Simulation summary

the reaction CH2CC* + O* → CHCC* + OH* on Mo(321)
functional: rev-vdW-DF2
transition-state C–H bond length for the bond being broken: 1.42 Å
H-O separation at the saddle point for the nascent bond: 1.29 Å
absolute value of the transition-state imaginary frequency, frozen slab: 1554 1/cm
net adsorbate charge at the transition state from Bader analysis: -2.40 e
E_ZPE(TS) − E_ZPE(IS): -0.15 eV

loss of one H atom from adsorbed CH2 to the surface, forming CH* and H*, on Si-terminated MoSi2(112) in the tetragonal phase
functional: rev-vdW-DF2
transition-state C–H bond length for the bond being broken: 1.66 Å
absolute value of the transition-state imaginary frequency, frozen slab: 897 1/cm
net adsorbate charge at the transition state from Bader analysis: -1.65 e
E_ZPE(TS) − E_ZPE(IS): -0.15 eV

cyclo[C(CHC)CHCCHCHCH](ads) + O(ads) → cyclo[C(CHC)CCCHCHCH](ads) + OH(ads) on Ru(0001)
functional: rev-vdW-DF2
remark: a much lower path may exist
transition-state C–H bond length for the bond being broken: 1.56 Å
H-O separation at the saddle point for the nascent bond: 1.38 Å
absolute value of the transition-state imaginary frequency, frozen slab: 1484 1/cm
net adsorbate charge at the transition state from Bader analysis: -1.60 e
E_ZPE(TS) − E_ZPE(IS): -0.12 eV

the reaction CCHCH2CCCHCHC* → CCHCHCCCH2CC* + H* on Ir(211)
functional: rev-vdW-DF2
transition-state C–H bond length for the bond being broken: 1.46 Å
absolute value of the transition-state imaginary frequency, frozen slab: 773 1/cm
net adsorbate charge at the transition state from Bader analysis: -0.85 e
E_ZPE(TS) − E_ZPE(IS): -0.15 eV

C2H6(a) → C2H5(a) + H(a) on CoSi2(110)-Co/Si
functional: rev-vdW-DF2
transition-state C–H bond length for the bond being broken: 1.69 Å
absolute value of the transition-state imaginary frequency, frozen slab: 811 1/cm
net adsorbate charge at the transition state from Bader analysis: -0.26 e
E_ZPE(TS) − E_ZPE(IS): -0.11 eV

the reaction acac* + O* → CH3C(O)CHC(CH2)O* + OH* on Rh(211), acac: acetylacetonate
functional: rev-vdW-DF2
remark: a lower path, on which other bonds change too, may exist; the barrier may be too low, as DFT didn't follow the whole path
transition-state C–H bond length for the bond being broken: 1.47 Å
H-O separation at the saddle point for the nascent bond: 1.16 Å
absolute value of the transition-state imaginary frequency, frozen slab: 1003 1/cm
net adsorbate charge at the transition state from Bader analysis: -1.28 e
E_ZPE(TS) − E_ZPE(IS): -0.13 eV

CH3N(CH3)CH2C(CH2)O + O → CH3N(CH3)CHC(CH2)O + OH reaction with all species adsorbed on Cu(111)
functional: rev-vdW-DF2
transition-state C–H bond length for the bond being broken: 1.43 Å
H-O separation at the saddle point for the nascent bond: 1.19 Å
absolute value of the transition-state imaginary frequency, frozen slab: 1253 1/cm
net adsorbate charge at the transition state from Bader analysis: -1.34 e
E_ZPE(TS) − E_ZPE(IS): -0.18 eV

the reaction CH3CHCH2* → CH3CCH2* + H* on Co(0001)
functional: rev-vdW-DF2
transition-state C–H bond length for the bond being broken: 1.64 Å
absolute value of the transition-state imaginary frequency, frozen slab: 815 1/cm
net adsorbate charge at the transition state from Bader analysis: -0.50 e
E_ZPE(TS) − E_ZPE(IS): -0.16 eV

C2H2* → CHC* + H* on W(110)
functional: rev-vdW-DF2
transition-state C–H bond length for the bond being broken: 1.66 Å
absolute value of the transition-state imaginary frequency, frozen slab: 1056 1/cm
net adsorbate charge at the transition state from Bader analysis: -1.42 e
E_ZPE(TS) − E_ZPE(IS): -0.17 eV

surface reaction CH3CH(CH3)CH3* → CH3CH(CH2)CH3* + H* on the Al-terminated γ-TiAl(110) surface
functional: rev-vdW-DF2
transition-state C–H bond length for the bond being broken: 1.55 Å
absolute value of the transition-state imaginary frequency, frozen slab: 1346 1/cm
net adsorbate charge at the transition state from Bader analysis: -0.76 e
E_ZPE(TS) − E_ZPE(IS): -0.18 eV

CH2C(a) → CHC(a) + H(a) on IrAl(110)-Al/Ir
functional: rev-vdW-DF2
transition-state C–H bond length for the bond being broken: 1.39 Å
absolute value of the transition-state imaginary frequency, frozen slab: 734 1/cm
net adsorbate charge at the transition state from Bader analysis: -0.66 e
E_ZPE(TS) − E_ZPE(IS): -0.16 eV

reaction CH* → C* + H* on Ni/Si-terminated NiSi(111) precovered with 7.8 Si per nm², lateral cell area: 1.16 nm²
functional: rev-vdW-DF2
transition-state C–H bond length for the bond being broken: 1.77 Å
absolute value of the transition-state imaginary frequency, frozen slab: 1065 1/cm
net adsorbate charge at the transition state from Bader analysis: -2.46 e
E_ZPE(TS) − E_ZPE(IS): -0.17 eV

CH2CO* → CHCO* + H* on Ni(111)
functional: rev-vdW-DF2
transition-state C–H bond length for the bond being broken: 1.39 Å
absolute value of the transition-state imaginary frequency, frozen slab: 615 1/cm
net adsorbate charge at the transition state from Bader analysis: -0.70 e
E_ZPE(TS) − E_ZPE(IS): -0.16 eV